Relaxed structures from a DFT study of these cases:
- N on Si's site with added H near the interface of Si2N2O on Si(001)
- N on Si's site near the interface of Si2N2O on Si(001)

They can include metastable forms and reference structures, such as a clean host or a free molecule. Learned potentials proposed many of the starting structures, and made any amorphous part.

A periodic cell (H8N51O25Si160, charge -3), relaxed in r2SCAN:
244
Lattice="11.5491 0 0 0 11.5491 0 -0.0578 0.2343 28.0609" pbc="T T T"
O 7.354 7.476 0.105
N 11.325 0.232 0.166
N 3.499 3.328 0.348
Si 9.492 3.91 0.729
Si 6.541 11.487 0.684
Si 1.381 0.33 0.895
Si 5.097 3.69 0.93
Si 5.89 7.628 0.876
Si 1.363 7.765 0.914
Si 9.698 0.098 0.988
Si 10.485 7.803 0.993
Si 2.08 4.019 1.143
Si 1.9 9.807 2.036
Si 5.815 1.805 2.11
Si 9.627 5.867 2.073
Si 5.956 9.647 2.094
Si 5.591 5.7 2.184
Si 9.755 9.673 2.246
Si 9.53 2.061 2.251
Si 1.676 2.083 2.413
Si 1.925 5.978 2.363
Si 7.65 5.811 3.434
Si 3.9 9.756 3.374
Si 3.81 1.922 3.489
Si 7.629 1.989 3.591
Si 11.476 5.772 3.588
Si 7.786 9.623 3.559
Si 0.093 9.745 3.61
Si 11.363 2.034 3.74
Si 3.831 5.925 3.69
Si 3.834 0.042 4.887
Si 3.836 3.881 4.878
Si 7.677 3.94 4.896
Si 7.69 7.704 4.897
Si 11.537 7.759 4.903
Si 3.874 7.895 4.915
Si 7.703 11.579 4.91
Si 11.515 0.069 5.013
Si 11.48 3.944 5.044
Si 1.93 0.066 6.298
Si 5.765 0.057 6.259
Si 1.927 3.894 6.276
Si 5.752 3.937 6.253
Si 9.549 3.937 6.339
Si 9.611 7.746 6.28
Si 1.922 7.78 6.26
Si 5.785 7.8 6.289
Si 9.582 11.588 6.338
Si 5.769 2.007 7.61
Si 1.935 5.833 7.606
Si 5.753 5.849 7.631
Si 1.9 9.685 7.647
Si 1.929 1.992 7.653
Si 9.592 1.992 7.665
Si 9.597 5.852 7.683
Si 5.777 9.712 7.656
Si 9.584 9.657 7.675
Si -0.012 1.995 9.002
Si 3.856 2.019 8.992
Si 7.67 2 9.013
Si 0.012 5.806 8.988
Si 3.83 5.833 8.988
Si 7.667 5.837 9.027
Si -0.018 9.68 9.02
Si 3.838 9.692 8.995
Si 7.675 9.7 9.05
Si 3.849 0.088 10.328
Si 0.02 7.723 10.345
Si 3.832 7.751 10.339
Si 7.692 0.096 10.392
Si 0.005 3.901 10.4
Si 3.83 3.933 10.38
Si 7.687 3.904 10.406
Si 7.641 7.755 10.385
Si -0.009 11.631 10.366
Si 9.628 0.112 11.741
Si 1.934 0.153 11.69
Si 5.748 3.891 11.745
Si 5.71 7.707 11.747
Si 9.621 7.722 11.655
Si 1.937 7.763 11.726
Si 5.752 11.628 11.712
Si 1.918 3.915 11.785
Si 9.628 3.872 11.774
Si 5.677 9.677 13.002
Si 9.631 9.657 12.963
Si 1.947 9.761 12.969
Si 5.455 1.98 13.089
Si 5.715 5.78 13.14
Si 9.588 5.842 13.071
Si 1.953 5.86 13.124
Si 2.248 2.001 13.158
Si 9.679 1.976 13.225
N 3.863 1.976 13.612
Si 7.662 9.542 14.213
Si 0.023 9.833 14.278
Si 11.516 5.972 14.397
Si 3.782 9.775 14.418
Si 7.593 1.928 14.485
Si 7.672 5.751 14.463
Si 3.837 5.732 14.587
Si 0.174 2.045 14.667
Si 7.628 11.37 15.604
Si 7.599 7.727 15.726
Si 3.783 7.801 15.699
Si 0.002 7.996 15.661
Si 7.772 3.859 15.899
Si 0.068 4.176 15.869
Si 11.485 11.509 15.938
Si 3.841 11.571 15.926
Si 3.713 3.923 16.128
Si 9.568 8.22 16.893
Si 5.805 10.653 16.893
Si 1.873 7.876 17.098
Si 5.652 8.156 17.064
Si 9.378 11.127 17.137
Si 5.815 3.686 17.213
Si 1.891 11.098 17.236
Si 9.74 4.403 17.279
Si 1.869 4.685 17.355
O 9.299 1.004 18.005
N 1.897 9.44 18.009
N 9.111 9.593 18.048
N 1.673 6.348 18.072
N 6.076 2.191 18.27
H 10.059 3.362 18.283
Si 9.767 6.576 18.448
O 1.492 3.549 18.539
O 5.318 7.265 18.456
N 1.926 0.659 18.615
N 6.309 4.691 18.641
Si 6.147 0.488 18.695
N 8.259 7.158 19.087
Si 1.732 2.214 19.402
Si 5.502 5.97 19.422
Si 8.845 1.453 19.477
Si 6.636 3.258 19.494
Si 8.297 8.854 19.459
N 4.854 11.219 19.619
Si 3.311 0.35 19.703
Si 1.099 6.574 19.696
N 10.999 7.047 19.671
Si 1.646 9.464 19.695
N 7.496 0.471 19.873
H 7.914 6.676 19.911
N 3.368 2.054 19.983
N 8.236 3.009 19.972
N 4.107 5.143 20.022
O 6.816 9.38 19.954
O 0.07 9.671 20.062
N 2.089 7.925 20.377
O 10.111 1.168 20.458
N 2.521 10.635 20.621
Si 4.116 3.418 20.665
Si 10.833 8.407 20.724
Si 5.505 10.016 20.74
N 1.327 5.331 20.809
O 6.268 6.473 20.845
N 0.804 2.489 20.947
O 5.709 3.12 20.852
N 9.214 8.794 20.945
Si 2.99 5.478 21.253
N 4.722 8.597 21.449
Si 7.488 0.337 21.581
Si 10.842 2.073 21.588
Si 8.422 3.263 21.675
O 10.034 3.497 21.8
Si 1.334 3.906 21.779
Si 3.068 8.134 21.818
N 3.05 3.881 21.886
N 6.026 11.132 21.996
H 7.685 4.434 22.128
Si 5.904 7.457 22.104
O -0.037 8.203 22.198
Si 2.418 10.779 22.286
N 8.706 10.98 22.344
N 8.026 1.772 22.495
N 3.048 6.586 22.534
Si 8.674 9.296 22.479
N 7.163 8.475 22.763
O 3.605 11.72 22.762
O 1.068 11.416 22.859
N 2.586 9.262 23.005
Si 5.135 0.318 23.223
N 10.744 1.425 23.217
Si 9.126 0.721 23.406
N 5.168 2.03 23.391
H 6.04 2.54 23.378
N 0.801 4.261 23.446
N 5.377 6.388 23.474
H 6.774 8.822 23.64
Si 11.091 8.08 23.753
Si 0.802 1.088 23.889
O 7.944 6.06 23.869
N 10.529 6.5 23.946
N 9.723 9.127 23.922
N 2.195 2.121 23.964
Si 3.771 5.973 23.994
Si 3.87 2.604 24.298
Si 11.316 5.103 24.432
N 3.494 4.312 24.451
Si 6.523 5.97 24.614
Si 1.886 3.673 24.668
Si 2.188 9.364 24.653
Si 9.206 5.942 24.827
N 5.413 11.351 24.823
N 0.871 8.22 24.858
N 8.514 11.57 24.908
N 9.868 4.354 25.021
H 1.77 10.695 24.976
H 5.212 10.408 25.129
O 6.546 4.471 25.231
Si 9.199 10.04 25.282
N 3.206 6.784 25.416
O 0.558 0.722 25.455
O 3.455 9.298 25.745
O 6.435 7.114 25.779
N 0.66 5.541 25.887
Si 1.508 6.986 25.883
N 4.12 2.069 25.967
Si 5.414 0.972 26.073
N 6.857 1.956 26.143
O 8.073 9.195 26.117
O 8.914 6.687 26.244
N 9.786 1.742 26.322
N 1.624 3.242 26.335
O 10.41 10.494 26.281
Si 8.251 0.982 26.37
Si 9.755 3.436 26.45
Si 10.971 0.483 26.546
Si 6.87 3.621 26.603
Si 7.699 7.707 26.61
Si 3.55 7.943 26.656
Si 2.934 2.432 27.142
Si 0.793 4.42 27.266
N 8.364 3.885 27.365
N 1.991 7.674 27.396
O 5.446 11.661 27.464
O 5.772 4.227 27.579
H 10.022 8.189 27.642
N 10.783 3.98 27.697
O 4.721 8.021 27.73
O 2.398 1.009 27.779
N 8.14 0.286 27.999

A periodic cell (H8N51O25Si160, charge -3), relaxed in r2SCAN:
244
Lattice="11.5491 0 0 0 11.5491 0 -0.0578 0.2343 28.0609" pbc="T T T"
O 7.356 7.486 0.099
N 11.337 0.232 0.159
N 3.51 3.324 0.344
Si 9.505 3.909 0.731
Si 6.55 11.486 0.678
Si 1.395 0.328 0.887
Si 5.106 3.69 0.93
Si 5.893 7.629 0.873
Si 1.377 7.763 0.917
Si 9.711 0.095 0.985
Si 10.495 7.798 1.002
Si 2.092 4.015 1.141
Si 1.917 9.808 2.035
Si 5.827 1.802 2.109
Si 9.644 5.859 2.087
Si 5.975 9.642 2.104
Si 5.602 5.701 2.188
Si 9.544 2.056 2.253
Si 9.772 9.671 2.254
Si 1.691 2.075 2.409
Si 1.944 5.971 2.365
Si 7.662 5.801 3.449
Si 3.915 9.745 3.384
Si 3.824 1.909 3.493
Si 7.643 1.975 3.594
Si 11.499 5.764 3.599
Si 7.805 9.604 3.579
Si 0.115 9.742 3.615
Si 11.383 2.026 3.742
Si 3.845 5.917 3.699
Si 3.851 3.868 4.884
Si 7.691 3.923 4.905
Si 7.712 7.681 4.926
Si 0.022 7.754 4.915
Si 3.892 7.883 4.929
Si 3.849 11.581 4.896
Si 7.718 11.568 4.925
Si 11.535 0.063 5.023
Si 11.5 3.931 5.051
Si 1.948 0.054 6.314
Si 1.947 3.876 6.289
Si 5.765 3.918 6.263
Si 9.567 3.913 6.343
Si 9.656 7.718 6.293
Si 1.951 7.762 6.29
Si 5.798 7.781 6.311
Si 5.777 11.594 6.274
Si 9.603 11.576 6.35
Si 5.78 1.992 7.632
Si 1.97 5.803 7.64
Si 5.767 5.824 7.649
Si 1.948 1.979 7.677
Si 9.61 1.979 7.688
Si 9.648 5.813 7.696
Si 9.604 9.636 7.674
Si 1.925 9.676 7.672
Si 5.786 9.698 7.674
Si 0.009 1.974 9.032
Si 3.869 2.004 9.029
Si 7.684 1.993 9.033
Si 0.057 5.727 9.036
Si 3.857 5.776 9.042
Si 7.705 5.825 9.007
Si -0.005 9.651 9.027
Si 3.858 9.692 9.039
Si 7.695 9.695 9.049
Si 0.018 7.676 10.331
Si 3.843 7.724 10.345
Si 3.86 0.096 10.392
Si 7.717 3.918 10.401
Si 7.66 7.74 10.36
Si 0 11.598 10.374
Si 7.673 11.634 10.406
Si 0.105 3.825 10.505
Si 3.866 3.877 10.472
Si 1.922 0.121 11.733
Si 9.625 0.101 11.732
Si 1.925 7.676 11.702
Si 5.739 7.698 11.723
Si 9.625 7.71 11.65
Si 5.765 0.162 11.783
Si 5.822 3.841 11.79
Si 9.655 3.875 11.773
Si 2.024 3.722 11.986
Si 1.902 9.672 12.919
Si 9.622 9.649 12.955
Si 5.694 9.678 12.961
Si 1.975 5.797 13.139
Si 5.745 5.777 13.127
Si 9.593 5.844 13.079
Si 5.661 2.023 13.249
Si 9.666 1.976 13.198
Si 2.009 1.726 13.528
Si 7.652 9.561 14.208
Si 3.764 9.617 14.301
Si 0.006 9.817 14.273
Si -0.025 5.962 14.395
Si 7.699 1.959 14.465
Si 7.676 5.782 14.48
Si 3.873 5.727 14.578
N 3.107 1.243 14.689
Si -0.03 2.025 14.71
Si 7.607 11.413 15.573
Si 3.759 7.766 15.695
Si 7.569 7.773 15.733
Si -0.026 7.989 15.66
Si 3.542 11.49 15.655
Si 7.788 3.884 15.896
Si 0.048 4.179 15.878
Si 11.379 11.488 15.941
Si 3.766 3.964 16.119
Si 5.692 10.833 16.766
Si 9.541 8.229 16.895
Si 5.594 8.246 17.039
Si 1.845 7.88 17.079
Si 9.313 11.128 17.137
Si 5.827 3.742 17.199
Si 1.783 11.11 17.224
Si 9.736 4.421 17.295
Si 1.879 4.684 17.334
O 9.284 1.021 17.989
N 1.889 9.46 17.986
N 1.666 6.352 18.053
N 9.083 9.599 18.051
N 6.062 2.247 18.267
H 10.06 3.38 18.299
Si 9.752 6.586 18.447
O 5.306 7.335 18.442
O 1.499 3.566 18.531
N 1.93 0.684 18.579
N 6.319 4.745 18.633
Si 6.123 0.538 18.66
N 8.25 7.161 19.099
Si 1.729 2.232 19.392
Si 5.492 6.022 19.398
Si 8.83 1.48 19.458
Si 6.631 3.309 19.487
Si 8.284 8.858 19.458
N 4.847 11.232 19.584
Si 3.306 0.364 19.677
Si 1.093 6.584 19.678
N 10.996 7.064 19.655
Si 1.645 9.476 19.678
N 7.478 0.497 19.845
H 7.915 6.678 19.926
O 6.806 9.399 19.937
N 3.364 2.067 19.969
N 8.228 3.035 19.964
N 4.099 5.174 19.996
O 0.069 9.683 20.048
O 10.098 1.192 20.439
N 2.09 7.938 20.356
Si 4.11 3.442 20.64
N 2.512 10.657 20.6
Si 10.829 8.42 20.713
Si 5.496 10.039 20.718
O 5.702 3.16 20.844
N 1.319 5.349 20.799
O 6.25 6.507 20.832
N 0.798 2.505 20.934
N 9.211 8.806 20.939
Si 2.985 5.499 21.234
N 4.714 8.624 21.44
Si 7.481 0.356 21.556
Si 10.834 2.09 21.573
Si 8.418 3.282 21.666
O 10.03 3.515 21.791
Si 1.331 3.923 21.768
Si 3.063 8.15 21.804
N 3.047 3.901 21.865
N 6.017 11.154 21.972
H 7.682 4.453 22.124
Si 5.895 7.482 22.097
O -0.04 8.21 22.186
Si 2.413 10.796 22.269
N 8.695 10.997 22.328
N 8.021 1.788 22.478
N 3.049 6.602 22.521
Si 8.67 9.314 22.47
N 7.158 8.495 22.756
O 1.065 11.435 22.842
O 3.603 11.728 22.755
N 2.573 9.277 22.987
Si 5.135 0.331 23.209
N 10.739 1.439 23.202
H 6.036 2.556 23.349
Si 9.12 0.736 23.391
N 5.167 2.041 23.379
N 0.802 4.276 23.437
N 5.377 6.406 23.467
H 6.774 8.838 23.637
Si 11.091 8.09 23.742
Si 0.799 1.104 23.874
O 7.945 6.075 23.863
N 10.529 6.512 23.943
N 9.724 9.143 23.909
N 2.195 2.135 23.952
Si 3.771 5.987 23.983
Si 3.871 2.614 24.287
N 3.496 4.324 24.436
Si 11.317 5.115 24.427
Si 6.522 5.986 24.608
Si 2.187 9.375 24.641
Si 1.889 3.687 24.659
Si 9.206 5.953 24.822
N 0.872 8.229 24.848
N 5.42 11.363 24.809
N 8.518 11.584 24.898
N 9.87 4.365 25.018
H 1.77 10.706 24.964
H 5.222 10.419 25.114
O 6.551 4.489 25.233
Si 9.203 10.053 25.272
O 0.558 0.736 25.44
N 3.205 6.793 25.408
O 3.456 9.306 25.732
O 6.435 7.133 25.771
N 0.663 5.549 25.882
Si 1.508 6.997 25.877
N 4.125 2.075 25.956
Si 5.422 0.981 26.063
N 6.865 1.967 26.139
O 8.081 9.207 26.11
O 8.913 6.696 26.24
N 9.793 1.751 26.321
N 1.634 3.253 26.328
O 10.415 10.504 26.27
Si 8.259 0.991 26.366
Si 9.762 3.445 26.447
Si 10.978 0.491 26.539
Si 6.879 3.633 26.601
Si 7.701 7.72 26.604
Si 3.552 7.953 26.649
Si 2.942 2.435 27.133
Si 0.802 4.427 27.262
N 8.372 3.892 27.367
N 1.992 7.684 27.391
O 5.459 11.664 27.454
O 5.781 4.234 27.581
H 10.035 8.177 27.649
N 10.792 3.986 27.694
O 4.72 8.028 27.729
O 2.404 1.012 27.765
N 8.15 0.29 27.995

A periodic cell (H8N51O25Si160, net moment 1 μB), relaxed in r2SCAN:
244
Lattice="11.5491 0 0 0 11.5491 0 -0.0578 0.2343 28.0609" pbc="T T T"
O 7.352 7.478 0.098
N 11.327 0.23 0.168
N 3.502 3.34 0.36
Si 9.492 3.917 0.723
Si 6.54 11.489 0.679
Si 1.38 0.338 0.899
Si 5.101 3.706 0.929
Si 5.894 7.635 0.87
Si 1.364 7.771 0.908
Si 9.701 0.105 0.985
Si 10.476 7.819 0.995
Si 2.075 4.031 1.14
Si 1.899 9.815 2.045
Si 5.818 1.821 2.113
Si 9.623 5.883 2.085
Si 5.966 9.652 2.106
Si 5.589 5.722 2.2
Si 9.527 2.073 2.253
Si 9.76 9.688 2.258
Si 1.67 2.098 2.415
Si 1.918 5.992 2.374
Si 3.9 9.777 3.384
Si 3.808 1.94 3.49
Si 7.653 5.841 3.464
Si 7.629 2.013 3.598
Si 11.468 5.803 3.615
Si 7.791 9.642 3.579
Si 0.092 9.771 3.625
Si 11.359 2.067 3.747
Si 3.826 5.954 3.699
Si 3.832 0.07 4.89
Si 7.704 0.06 4.921
Si 3.835 3.906 4.876
Si 7.679 3.961 4.91
Si 7.696 7.739 4.935
Si 11.526 7.799 4.938
Si 3.868 7.924 4.928
Si 11.513 0.104 5.019
Si 11.474 3.971 5.06
Si 1.929 0.107 6.3
Si 5.761 0.097 6.262
Si 1.929 3.927 6.278
Si 5.748 3.97 6.256
Si 1.92 7.826 6.284
Si 5.778 7.843 6.31
Si 9.608 7.803 6.346
Si 9.583 0.085 6.35
Si 9.546 3.965 6.361
Si 5.765 2.045 7.618
Si 1.935 5.865 7.613
Si 5.746 5.881 7.639
Si 1.928 2.031 7.66
Si 9.587 2.024 7.697
Si 9.591 5.873 7.714
Si 1.898 9.743 7.67
Si 5.772 9.769 7.677
Si 9.585 9.751 7.744
Si -0.003 2.037 9.021
Si 7.652 2.044 9.038
Si 3.852 2.068 9.002
Si 0.02 5.84 9.003
Si 3.826 5.875 8.998
Si 7.65 5.872 9.047
Si 3.834 9.762 9.021
Si 0.007 9.772 9.077
Si 7.646 9.802 9.104
Si 0.013 7.774 10.33
Si 3.831 7.804 10.327
Si 3.844 0.168 10.371
Si 0.007 3.931 10.42
Si 7.659 3.933 10.437
Si 3.821 3.974 10.394
Si 7.655 7.818 10.359
Si 0.039 0.182 10.459
Si 7.622 0.205 10.498
Si 9.621 7.766 11.642
Si 1.926 7.833 11.691
Si 5.732 7.798 11.693
Si 9.621 0.157 11.76
Si 2.015 0.286 11.835
Si 5.711 3.945 11.794
Si 9.618 3.914 11.776
Si 1.925 3.963 11.817
Si 5.645 0.243 11.877
Si 5.692 9.729 12.996
Si 9.634 9.689 12.958
Si 1.931 9.803 12.971
Si 1.936 5.941 13.095
Si 5.76 5.89 13.086
Si 9.583 5.886 13.054
Si 9.656 2.017 13.213
Si 2.22 2.184 13.39
Si 5.401 2.188 13.369
Si 7.669 9.559 14.204
N 3.804 2.511 14.292
Si 0.016 9.848 14.284
Si 11.505 6.011 14.375
Si 3.786 9.671 14.358
Si 7.613 1.968 14.539
Si 3.872 5.817 14.467
Si 7.681 5.782 14.455
Si 0.096 2.071 14.708
Si 7.642 11.378 15.595
Si 3.834 3.792 15.704
Si 7.618 7.746 15.717
Si 3.793 7.772 15.736
Si -0.006 8.005 15.659
Si -0.025 4.207 15.838
Si 7.817 3.898 15.91
Si 11.465 11.509 15.946
Si 3.83 11.282 16.021
Si 9.571 8.226 16.897
Si 5.889 10.604 16.928
Si 5.866 3.554 17.139
Si 1.863 7.827 17.078
Si 5.678 8.125 17.064
Si 1.804 4.574 17.246
Si 9.37 11.127 17.152
Si 9.728 4.418 17.32
Si 1.818 11.055 17.281
O 9.275 1.013 17.988
N 1.716 6.242 17.998
N 1.885 9.394 17.992
N 9.107 9.593 18.042
N 6.077 2.121 18.222
H 10.088 3.35 18.277
O 1.531 3.458 18.441
Si 9.775 6.575 18.445
O 5.321 7.228 18.43
N 6.205 4.621 18.549
N 1.918 0.614 18.619
Si 6.156 0.437 18.723
N 8.263 7.146 19.072
Si 1.724 2.172 19.404
Si 5.476 5.924 19.401
Si 8.832 1.449 19.472
Si 6.604 3.219 19.454
Si 8.307 8.84 19.47
N 11.038 7.023 19.62
N 4.854 11.177 19.61
Si 3.312 0.308 19.715
Si 1.13 6.509 19.656
Si 1.659 9.412 19.694
N 7.496 0.453 19.87
N 8.209 3.008 19.937
H 7.903 6.663 19.89
O 6.822 9.362 19.936
N 3.362 2.017 19.964
N 4.087 5.106 20.004
O 0.085 9.631 20.043
N 2.113 7.866 20.336
O 10.106 1.156 20.429
N 2.528 10.586 20.611
Si 4.101 3.381 20.659
Si 10.856 8.368 20.717
O 5.695 3.081 20.811
N 1.33 5.279 20.776
O 6.268 6.417 20.805
Si 5.51 9.976 20.753
N 0.793 2.468 20.916
N 9.237 8.763 20.934
Si 2.985 5.442 21.253
N 4.731 8.546 21.427
Si 7.486 0.31 21.585
Si 10.83 2.053 21.573
Si 8.406 3.249 21.658
O 10.02 3.479 21.76
Si 1.328 3.87 21.779
Si 3.077 8.095 21.808
N 3.045 3.843 21.879
N 6.021 11.105 21.991
H 7.665 4.417 22.112
Si 5.915 7.404 22.085
O -0.021 8.158 22.185
Si 2.417 10.749 22.282
N 8.708 10.955 22.333
N 8.027 1.751 22.471
N 3.042 6.551 22.526
Si 8.687 9.269 22.473
N 7.174 8.438 22.725
O 3.605 11.704 22.728
O 1.067 11.398 22.835
N 2.595 9.229 22.987
Si 5.128 0.302 23.22
N 10.745 1.408 23.198
Si 9.13 0.702 23.397
N 5.16 2.016 23.376
H 6.04 2.513 23.417
N 0.792 4.233 23.432
N 5.38 6.357 23.456
H 6.784 8.767 23.61
Si 11.099 8.058 23.747
Si 0.803 1.063 23.88
O 7.944 6.041 23.867
N 10.527 6.484 23.94
N 9.735 9.113 23.911
N 2.192 2.101 23.96
Si 3.772 5.952 23.996
Si 3.866 2.587 24.298
N 3.485 4.294 24.441
Si 11.311 5.084 24.42
Si 6.522 5.95 24.611
Si 2.198 9.343 24.643
Si 1.879 3.655 24.668
Si 9.206 5.929 24.827
N 0.878 8.205 24.849
N 5.403 11.343 24.82
H 1.793 10.685 24.937
N 8.519 11.561 24.899
N 9.867 4.339 25.02
H 5.23 10.395 25.127
O 6.541 4.452 25.229
Si 9.202 10.026 25.275
O 0.552 0.694 25.442
N 3.212 6.77 25.414
O 3.457 9.284 25.74
O 6.427 7.099 25.771
N 0.669 5.521 25.868
Si 1.512 6.971 25.877
N 4.123 2.065 25.971
Si 5.411 0.962 26.075
N 6.856 1.945 26.146
O 8.067 9.182 26.095
O 8.911 6.677 26.243
N 9.789 1.732 26.326
N 1.624 3.227 26.34
O 10.401 10.481 26.288
Si 8.253 0.973 26.366
Si 10.971 0.468 26.543
Si 9.757 3.425 26.452
Si 6.87 3.613 26.604
Si 7.692 7.698 26.599
Si 3.552 7.933 26.655
Si 2.941 2.432 27.149
Si 0.793 4.414 27.257
N 8.365 3.877 27.37
N 1.988 7.662 27.395
O 5.443 11.65 27.468
O 5.782 4.237 27.585
H 10.009 8.196 27.646
N 10.783 3.982 27.7
O 4.714 8.022 27.739
O 2.41 1.013 27.799
N 8.139 0.286 28.007

A periodic cell (H8N51O25Si160, charge +1), relaxed in r2SCAN:
244
Lattice="11.5491 0 0 0 11.5491 0 -0.0578 0.2343 28.0609" pbc="T T T"
O 7.353 7.478 0.099
N 11.327 0.232 0.17
N 3.502 3.34 0.363
Si 9.49 3.92 0.721
Si 6.541 11.488 0.678
Si 1.381 0.337 0.899
Si 5.102 3.708 0.927
Si 5.895 7.636 0.871
Si 1.362 7.772 0.909
Si 9.701 0.107 0.987
Si 10.475 7.82 0.994
Si 2.075 4.032 1.142
Si 1.898 9.815 2.045
Si 5.817 1.821 2.11
Si 9.622 5.884 2.084
Si 5.967 9.652 2.107
Si 5.59 5.722 2.198
Si 9.527 2.075 2.251
Si 9.759 9.688 2.258
Si 1.67 2.098 2.414
Si 1.918 5.993 2.374
Si 3.9 9.775 3.382
Si 3.808 1.937 3.486
Si 7.652 5.839 3.462
Si 7.628 2.011 3.595
Si 11.467 5.8 3.613
Si 7.792 9.64 3.58
Si 0.091 9.768 3.624
Si 11.358 2.065 3.744
Si 3.826 5.952 3.697
Si 3.831 0.068 4.887
Si 7.703 0.058 4.918
Si 3.834 3.903 4.872
Si 7.678 3.958 4.906
Si 7.697 7.735 4.934
Si 11.525 7.795 4.936
Si 3.868 7.922 4.926
Si 11.512 0.102 5.017
Si 11.474 3.968 5.056
Si 1.927 0.105 6.296
Si 5.76 0.094 6.258
Si 9.582 0.083 6.347
Si 1.929 3.923 6.272
Si 5.746 3.966 6.252
Si 1.92 7.822 6.28
Si 5.778 7.839 6.308
Si 9.608 7.796 6.346
Si 9.545 3.96 6.354
Si 5.763 2.042 7.614
Si 1.935 5.861 7.608
Si 5.745 5.875 7.635
Si 1.926 2.029 7.656
Si 9.585 2.021 7.693
Si 9.591 5.862 7.712
Si 1.896 9.74 7.663
Si 9.584 9.747 7.738
Si 5.771 9.766 7.671
Si -0.004 2.036 9.017
Si 7.65 2.04 9.032
Si 3.85 2.066 8.996
Si 0.022 5.83 8.999
Si 3.824 5.868 8.993
Si 7.649 5.859 9.042
Si 3.832 9.759 9.013
Si 0.006 9.768 9.069
Si 7.645 9.796 9.096
Si 0.008 7.767 10.318
Si 3.828 7.801 10.316
Si 7.66 7.809 10.344
Si 0.036 0.179 10.448
Si 3.841 0.164 10.363
Si 0.01 3.924 10.424
Si 7.654 3.922 10.439
Si 3.819 3.968 10.392
Si 7.625 0.2 10.488
Si 9.619 7.761 11.635
Si 1.92 7.821 11.676
Si 5.736 7.777 11.671
Si 9.621 0.159 11.753
Si 2.012 0.285 11.825
Si 5.701 3.931 11.799
Si 9.616 3.917 11.773
Si 1.932 3.953 11.826
Si 5.644 0.237 11.864
Si 9.641 9.688 12.944
Si 1.901 9.797 12.947
Si 5.726 9.713 12.96
Si 1.926 5.939 13.092
Si 5.758 5.882 13.081
Si 9.577 5.888 13.053
Si 9.658 2.02 13.204
Si 2.219 2.165 13.402
Si 5.405 2.166 13.379
Si 7.679 9.557 14.196
Si 3.792 9.618 14.272
Si 0.009 9.845 14.288
N 3.806 2.428 14.361
Si 11.498 6.01 14.373
Si 7.622 1.986 14.531
Si 3.865 5.801 14.455
Si 7.673 5.779 14.457
Si 0.094 2.083 14.704
Si 7.68 11.392 15.563
Si 3.832 3.78 15.728
Si 3.779 7.756 15.748
Si 7.626 7.754 15.708
Si -0.021 8.002 15.657
Si -0.028 4.213 15.841
Si 7.82 3.903 15.919
Si 11.452 11.523 15.932
Si 3.854 10.991 16.102
Si 9.565 8.228 16.908
Si 5.985 10.615 16.952
Si 5.871 3.564 17.149
Si 1.837 7.824 17.08
Si 5.675 8.117 17.065
Si 9.373 11.133 17.164
Si 9.729 4.422 17.328
Si 1.796 4.579 17.252
Si 1.759 11.064 17.309
O 9.268 1.018 17.99
N 1.71 6.248 18
N 1.881 9.404 17.988
N 9.1 9.6 18.041
N 6.076 2.129 18.227
H 10.092 3.35 18.28
O 1.525 3.465 18.444
O 5.317 7.228 18.422
Si 9.773 6.577 18.456
N 1.923 0.631 18.611
N 6.209 4.631 18.552
Si 6.159 0.457 18.75
N 8.259 7.154 19.071
Si 1.722 2.188 19.416
Si 5.474 5.928 19.411
Si 8.836 1.459 19.48
Si 6.609 3.229 19.461
Si 8.305 8.846 19.479
N 11.037 7.027 19.623
N 4.852 11.181 19.604
Si 3.313 0.318 19.724
Si 1.128 6.512 19.668
Si 1.66 9.415 19.704
N 7.499 0.463 19.879
N 8.213 3.017 19.939
H 7.893 6.672 19.888
O 6.817 9.372 19.927
N 3.364 2.025 19.961
N 4.085 5.11 20.005
O 0.082 9.63 20.027
N 2.116 7.871 20.335
O 10.114 1.162 20.426
N 2.52 10.598 20.608
Si 4.103 3.386 20.667
Si 10.854 8.374 20.722
O 5.697 3.087 20.813
N 1.331 5.281 20.78
O 6.269 6.428 20.804
Si 5.512 9.98 20.761
N 0.796 2.473 20.92
N 9.236 8.771 20.937
Si 2.986 5.446 21.259
N 4.732 8.551 21.424
Si 7.489 0.318 21.597
Si 10.831 2.058 21.58
Si 8.409 3.257 21.666
O 10.024 3.485 21.759
Si 1.33 3.874 21.791
Si 3.08 8.101 21.816
N 3.046 3.847 21.882
N 6.021 11.115 21.99
H 7.668 4.427 22.114
Si 5.916 7.409 22.093
O -0.018 8.171 22.185
Si 2.417 10.758 22.285
N 8.712 10.962 22.335
N 8.032 1.758 22.474
N 3.043 6.557 22.528
Si 8.689 9.277 22.482
N 7.172 8.448 22.724
O 3.607 11.722 22.7
O 1.066 11.406 22.835
N 2.601 9.24 22.988
Si 5.124 0.314 23.219
N 10.747 1.414 23.201
Si 9.134 0.707 23.405
N 5.158 2.028 23.374
H 6.042 2.516 23.447
N 0.792 4.236 23.433
N 5.381 6.361 23.456
H 6.79 8.766 23.617
Si 11.101 8.063 23.751
Si 0.806 1.07 23.886
O 7.944 6.048 23.864
N 10.529 6.489 23.936
N 9.736 9.117 23.914
N 2.192 2.109 23.961
Si 3.773 5.957 24.002
Si 3.865 2.594 24.305
N 3.483 4.301 24.444
Si 11.311 5.09 24.421
Si 6.524 5.952 24.612
Si 2.201 9.35 24.648
Si 1.877 3.663 24.677
Si 9.206 5.935 24.825
N 0.882 8.211 24.847
N 5.394 11.349 24.815
H 1.798 10.694 24.934
N 8.518 11.564 24.901
N 9.867 4.345 25.017
H 5.238 10.397 25.119
O 6.541 4.453 25.225
Si 9.201 10.03 25.28
O 0.554 0.696 25.445
N 3.214 6.779 25.415
O 3.457 9.291 25.744
O 6.427 7.102 25.771
N 0.678 5.52 25.863
Si 1.514 6.975 25.877
N 4.123 2.069 25.973
Si 5.41 0.963 26.077
N 6.855 1.947 26.145
O 8.064 9.185 26.095
O 8.912 6.682 26.24
N 9.789 1.736 26.324
N 1.624 3.226 26.344
O 10.402 10.485 26.29
Si 8.253 0.978 26.369
Si 9.756 3.43 26.45
Si 10.972 0.472 26.546
Si 6.868 3.615 26.604
Si 7.692 7.7 26.6
Si 3.552 7.939 26.659
Si 2.941 2.432 27.153
Si 0.793 4.417 27.26
N 8.364 3.88 27.367
N 1.988 7.665 27.395
O 5.446 11.647 27.465
O 5.779 4.24 27.582
H 10.009 8.198 27.645
N 10.782 3.989 27.697
O 4.715 8.025 27.742
O 2.412 1.012 27.8
N 8.14 0.288 28.008
